Formula  Space group  Method  Result
C15H9Br2NO3  P-1  r2SCAN+rVV10  electron effective mass 9.20 mₑ
Fr<sub>2</sub>LiAmBr<sub>6</sub>  Fm-3m  r2SCAN+rVV10  VB effective density of states at 300 K 4.1e+20 per cm³; VB1–VB2 splitting in the spin channel of the VBM 0.00 eV; depth of the opposite-spin valence-band top below the VBM 0.88 eV
Ca<sub>6</sub>Au<sub>5</sub>In  Cmmm  r2SCAN  Ca–Au nearest-neighbor distance 3.06 Å; Ca–In nearest-neighbor distance 3.20 Å
FeAuTe<sub>4</sub>  C2/m  r2SCAN+rVV10  number of electrons in occupied 5p states per Te atom 4.3; Te 5p-band center vs. E<sub>F</sub> (occupied states) -3.35 eV
KCuSe  Cmcm  r2SCAN+rVV10 shifted to the HSE06 gap  refractive index at 589 nm for light polarized along a 1.90; n<sub>b</sub>(589 nm) 2.25; index of refraction along c at a wavelength of 589 nm 2.78
C12H12AgCuN3O7  P-1  r2SCAN+rVV10  electric field gradient V<sub>zz</sub> at Ag -18.6 ×10²¹ V/m²; quadrupole asymmetry parameter for silver 0.62; electric field gradient V<sub>zz</sub> at Cu -11.5 ×10²¹ V/m²; quadrupole asymmetry parameter for copper 0.35; Cu NQCC (absolute value) 61.3 MHz; highest Cu NQR frequency 31.2 MHz
La<sub>2</sub>HgI<sub>6</sub>  P-31m  r2SCAN+rVV10  calculated minimum direct energy gap 2.07 eV; bandgap calculated with spin–orbit coupling (SOC) 1.93 eV
CdAlBiTe  R3m  HSE06 + spin-orbit coupling  minimum electron effective mass m*<sub>e</sub>,min over all directions 0.017 mₑ; maximum electron effective mass m*<sub>e</sub>,max over all directions 0.052 mₑ; electron density-of-states effective mass 0.019 mₑ; effective conduction band density of states (300 K) 6.6e+16 per cm³; hole effective mass m<sub>h</sub>* 0.082 mₑ; m<sub>h</sub>* in the lightest direction 0.057 mₑ
ScZr<sub>3</sub>Al<sub>8</sub>  P3m1  r2SCAN  small-sphere absorption in water over the 400–700 nm range 11 μm²/μm³; small-sphere absorption in water over the 700–1350 nm range 4.0 μm²/μm³
Cs<sub>2</sub>AcPu<sub>3</sub>O<sub>12</sub>  C2/m  r2SCAN+U  electric field gradient V<sub>zz</sub> at Cs 7.52 ×10²¹ V/m²; quadrupole asymmetry parameter for cesium 0.63; Cs NQCC (absolute value) 0.624 MHz; highest Cs NQR frequency 0.128 MHz; electric field gradient V<sub>zz</sub> at Ac -24.6 ×10²¹ V/m²; quadrupole asymmetry parameter for actinium 0.76
Au<sub>5</sub>In<sub>4</sub>Ge  P1  r2SCAN  number of electrons in occupied 4s states per Ge atom 1.7; Ge 4s-band center vs. E<sub>F</sub> (occupied states) -8.26 eV; number of electrons in occupied 4p states per Ge atom 2.7; Ge 4p-band center vs. E<sub>F</sub> (occupied states) -3.71 eV
LuGa(BO3)2  R-3  r2SCAN  number of electrons in occupied 4p states per Ga atom 0.8; occupied Ga 4p band centre relative to the VBM -4.46 eV; number of electrons in occupied 2p states per B atom 1.0; occupied B 2p band centre relative to the VBM -4.45 eV; number of electrons in occupied 2p states per O atom 4.9; occupied O 2p band centre relative to the VBM -2.77 eV